formula; space group; system; theory; remark; softest optical mode frequency at q = 0 (negative if unstable) [cm-1]
MgZrIrAl; F-43m; -; MACE-MPA-0 (machine-learned potential); -; 119.1
Mg2FeH6; Fm-3m; -; MACE-MPA-0 (machine-learned potential); -; 191.9
HfV2N; P4/nmm; -; DFT (r2SCAN); -; 80.61
Ti4NiAg; P4/mmm; -; HSEsol; -; 100.1
CsCuBr2; P4/nmm; -; PBEsol+D3(BJ); -; 29.62
Ta4RhAl; I422; -; hybrid DFT (HSE06); -; 64.68
NbNi7; Fm-3m; -; MACE-MPA-0 (machine-learned potential); -; 96.26
AgSmS2; R-3m; -; DFT (PBEsol); -; 58.13
C18H14O2S2; P-1; under 2 GPa pressure; rVV10; -; 65.11
Ta3Si5C8; P3m1; -; SevenNet-l3i5 (machine-learned potential); -; 39.83
LiAuH2; R-3m; -; SevenNet-0 (machine-learned potential); -; 144.7
Ga2AlAs3; I-4m2; +1.2% (001) biaxial strain; DFT (PBEsol); -; 73.84
C30H32N2O2; P-1; under 4 GPa pressure; HSE06+D3(BJ); doubtful: the cell isn't fully relaxed; 66.56
Ir5CuAl4; P4/mmm; -; MACE-MPA-0 (machine-learned potential); -; 61.33
CsNa2AgO2; I4/mmm; -; DFT (PBEsol); -; 45.18
Fe9Al2Zn; P-3m1; -; PET-OMat-S (machine-learned potential); -; 120.6
Ag3AuIn5Sn3; Cm; -; SevenNet-0 (machine-learned potential); -; 23.15
Ta5Ni; C2/m; -; EAM (force field); -; 55.17
FeCu7; I4/mmm; -; hybrid DFT (HSE06); -; 115.3
V3Hf4Ga; Pmmm; -; rVV10; doubtful; 36.17
BaZnIn6; P4/mmm; -; PET-MAD-S 1.6 (machine-learned potential); -; 25.77
VCr2GaB4; Pmmm; -; DFT (PBEsol); -; 149.8
ordered In0.2Al0.8P0.8Sb0.2; Imm2; -; SevenNet-l3i5 (machine-learned potential); -; 57.60
C6H12N2S4; P-1; at 4 GPa; rVV10; -; 90.57